DFT (r2SCAN) run on novgorodovaite (CaCH2O3Cl), (001) in-plane biaxial strain of -1% finished: calculated band gap = 4.0 eV
TPSS run on NbPtS4 (space group P2/m), at 6 GPa finished: DOS near E_F (about ±0.2 eV) = 0.623 states/eV per atom
MS2 run on ordered CdS0.5Se0.5 (space group P3m1), uniaxial strain ε = -1.5% along [0001] finished: calculated E_g (direct) = 1.053 eV
DFT (r2SCAN) run on Au3Cu3InSn5 (space group P3m1) finished: heat of formation = -0.1 eV atom⁻¹
DFT-PBE run on O6PbSnZr2 (space group Pmm2) finished: heat of formation = -2.5 eV atom⁻¹
PET-OMAD-S (machine-learned potential) run on Au2CuSn3 (space group Cmc21), (001) in-plane biaxial strain of +2% finished: average volume per atom = 22 Å³/atom
PBE+D3(BJ) run on niobium disulphide (NbS2) (space group P-3m1) finished: bulk elastic modulus = 53 GPa [experiment: NbS2 (phase not stated): bulk modulus 57 GPa]
rev-vdW-DF2 run on H2O3Sn2 (space group R-3) (remark: doubtful: the cells may differ in a second way, such as a distortion that only some of them made, so their differences needn't come from the stated change) finished: effective mass of electrons = 0.31 m₀
rev-vdW-DF2 run on Cl6PbTi (space group R3), (0001) in-plane biaxial strain of +3% finished: elastic strain energy = 5.330 meV per atom, mean in-plane stress (negative in compression) = 1.014 GPa
PET-OMAD-S (machine-learned potential) run on Cs2Se (space group P21/c) finished: energy difference ΔE with respect to the P63/mmc phase = -28.32 meV per atom
DFT-PBE run on O6Pb2SnTi (space group Pmm2) finished: average volume per atom = 14 Å³/atom
SevenNet-0 (machine-learned potential) run on ordered In0.5Ga0.5S0.5Se0.5, nanosheet, -1.5% equibiaxial in-plane strain (remark: without LO-TO splitting) finished: highest phonon wavenumber at q = 0 (without LO–TO splitting) = 281 cm-1